Simulation summary

Task: estimate the DFT (r2SCAN) result for AlPtTi in P-62m.
Answer: states at the Fermi level per eV per atom of its element (Ti 3d) 0.73, states at the Fermi level per eV per atom of its element (Pt 5d) 0.14 and states at the Fermi level per eV per atom of its element (Al 3p) 0.088

Task: estimate the r2SCAN+U result for BaK2O12Pu3 in P-1.
Answer: quadrupole coupling size (Ba) 44.5 MHz and highest NQR line (Ba) 23.2 MHz

Q: What does DFT (r2SCAN) give for Bi2MgO5 in P2_1/c?
A: The elastic constant (C11) is 138 GPa, the elastic constant (C12) is 61.2 GPa, the elastic constant (C13) is 37.0 GPa, the elastic constant (C22) is 204 GPa, the elastic constant (C23) is 48.0 GPa and the elastic constant (C33) is 99.1 GPa.

Task: estimate the r2SCAN+rVV10 shifted to the HSE06 gap result for Br4LiPt in P2_1/c.
Answer: refractive index at long wavelengths 2.43, electronic permittivity 5.89, refractive index at 589 nm 2.36, birefringence at long wavelengths 0.331, birefringence at 589 nm 0.866 and onset of direct absorption at 1 per μm 1.69 eV

Task: estimate the r2SCAN+rVV10 result for YFe in P63/mmc.
Answer: elastic constant (C11) 120 GPa, elastic constant (C12) 68.5 GPa, elastic constant (C13) 21.6 GPa, elastic constant (C33) 95.7 GPa and elastic constant (C44) 16.5 GPa

Q: What does DFT (r2SCAN) give for AlO6ScTe in P-31c?
A: The electron effective mass is 1.20 m_e.

Task: estimate the r2SCAN+U result for YMn2AlO2(BO3)2 in Pc.
Answer: largest spin moment within a sphere 4.29 μB and best other order less best altermagnet -4.4 meV per magnetic atom

Q: What does r2SCAN+U give for F4In2V in I4/mmm?
A: The magnetic moment is 0.0 μB/atom.